Within r2SCAN, the Ta_Mo defect (site 2 of 2) in Ca3MoO6 (space group R-3) (1 in 4) is found to have a net spin moment of the cell of 1 μB and a largest spin moment on one atom of 0.125 μB.